DFT results

At the LDA level, a neutral Al vacancy defect (VAl) (site 1 of 2) in indium aluminum nitride InAl3N4 [Amm2, No. 38] (32-atom cell, μi = μi(pure element)) (remark: doubtful: it includes the strain energy of another functional's geometry) shows an E_f of 9.70 eV.
At the HISS level, a (110)-oriented surface of rubidium lithium aluminum hydride Rb2LiAlH6 [Fm-3m, No. 225] (film 5.6 angstroms in thickness) shows a calculated smallest valence-to-conduction band gap at the same k-point of 3.750 eV.
At the GGA-PBEsol level, a neutral N vacancy defect (VN) (site 3 of 6) in zirconium titanium chromium nitride Zr2Ti3CrN6 [Amm2, No. 38] (simulation box of 24 atoms) shows a density of electronic states g(E) within roughly 0.4 eV on either side of the Fermi level of 0.409 states/eV per atom, a spin polarization around the Fermi energy of 1.78 %, a total magnetization of the cell of 4.886 Bohr magnetons and a maximum local spin moment of 2.169 Bohr magnetons.
At the r²SCAN level, a (101)-oriented surface of intermetallic Ta3Mo2Rh [P4/mmm, No. 123] (film 9.1 angstroms in thickness) shows a nearest-neighbor distance averaged over all atoms of 2.646 angstrom, a slab thickness between the outermost nuclei of 7.754 angstrom and a minimum distance between any two atoms of 2.570 angstrom.